Calculated properties

| Formula | Symmetry | System | Theory | Result |
|---|---|---|---|---|
| Cu1 Hf1 Rh1 Zn1 | No. 216 | Ti replacing Hf, substitution level 1/8 | r2SCAN | N(E) within ~0.4 eV of EF 0.599 states/eV per atom |
| Ge3 Mo1 Pd2 | No. 26 | neutral Pd-on-Ge antisite defect (next to 2 Ge, 1 Mo and 5 Pd), simulation box of 24 atoms | r2SCAN+SOC | N(E) within ~0.4 eV of EF 0.378 states/eV per atom |
| Pd2 Si2 U1 | No. 69 | Cd replacing Pd, substitution level 1/12 | LDA | N(E) within ~0.4 eV of EF 1.525 states/eV per atom; net magnetic moment of the simulation cell (spin only) 0.000 μ_B; highest spin moment of any atom 1.877 μ_B |
| Ti3VAl2C2 | P-3m1 | Ta substituting for Ti (site 3 of 3), 16.7% Ta | r2SCAN+SOC | N(E) within ~0.4 eV of EF 0.409 states/eV per atom |